LaMoP₃ (Ama2, No. 40) / DFT-PBE (remark: doubtful: it relaxed to a cell whose proportions differ from the given one's by over 8%) / formation enthalpy: -0.45 eV/atom
Ge2SbAlTe5 (P3m1), at 1.5 GPa / rVV10 / length of lattice vector a: 4.217 Å / c: 16.83 Å / mass density: 5.972 g/cm^3 / nearest-neighbor distance averaged over all atoms: 2.925 Å / distance from aluminum to the closest atom in its first coordination shell: 2.816 Å / maximum distance from Al to its first-shell neighbors: 2.969 Å
Heusler MnNi2Ge (Fm-3m) / DFT-PBEsol (remark: without LO-TO splitting) / maximum zone-center phonon frequency (no LO-TO splitting): 248 1/cm
HfZrSiO6 (P3m1), on the lattice of HfZrTiO6 / PBEsol+U / calculated energy band gap: 2.39 eV
SnGe₄SSe₄ (C2/m, No. 12), (001) plane strained biaxially by +1.5%, remaining dimensions unchanged / DFT-PBEsol / elastic strain energy: 4.664 meV/atom / average in-plane normal stress (+ tensile, − compressive): 2.305 GPa
VMoN₂ (P6̄m2, No. 187) / DFT-PBEsol / mass density: 7.957 g/cm^3 / nearest-neighbor distance averaged over all atoms: 2.088 Å / length of lattice vector a: 2.832 Å / c: 5.256 Å / mean distance between the vanadium site and the 6 closest atoms: 2.078 Å
ErS (P6₃/mmc, No. 194) / DFT-PBEsol / calculated energy band gap: 0.00 eV
Pt₃Cd₃Sn₂ (Pm, No. 6), ε_[001] = +3%, uniaxial / DFT-PBE / calculated energy band gap: 0.00 eV